Formula & Space group & Case & Functional & Result & experimental value \\
\hline
LuBiO3 & Pna2_1 & - & HSE06 & theoretical lowest direct bandgap 4.47 eV & - \\
MnAl2O4 spinel & Fd-3m & - & PBE0 & bandgap calculated with the PBE0 hybrid functional 5.33 eV & - \\
Fe2CoSi2 & C2/m & - & r²SCAN & net spin moment 0.60 μB per atom & - \\
SrPd2As2 & I4/mmm & - & r²SCAN & shear modulus 38 GPa; Young's modulus 99 GPa & - \\
CaLaAlO4 & I4mm & - & HSE06 & atomic volume 12.0 Å³ per atom & - \\
FeNi3 & I4/mmm & - & r²SCAN & ρ 8.88 g/cm3; E_hull (compound itself excluded from the hull) 32 meV per atom; atomization energy per atom 4.75 eV/atom; density of states at the Fermi energy 0.98 per eV per atom & - \\
LaWO3N & Cc & compare: mixture & RPBE & volume V from the Hammer–Hansen–Nørskov functional (RPBE) 15.10 Å³ per atom; RPBE formation energy -2.180 eV/atom & - \\
KLi2MnF6 & P-3 & - & r2SCAN+U & ΔEf -2.97 eV/atom & - \\
Th(BH4)4 & I422 & - & r2SCAN+rVV10 & ρ 3.19 g/cm3; E_hull (compound itself excluded from the hull) -76 meV per atom; atomization energy per atom 3.53 eV/atom & Th(BH4)4 (P41212): density = 2.56 g/cm³ \\
PbNdO2I & Cmcm & - & GGA-PBE & ΔEf -2.03 eV/atom & - \\
KGdS2 & R-3m & - & r²SCAN & shear modulus 29 GPa; Young's modulus 73 GPa & - \\
AgYTe2 & P3m1 & - & r²SCAN & net spin moment 0.00 μB per atom & - \\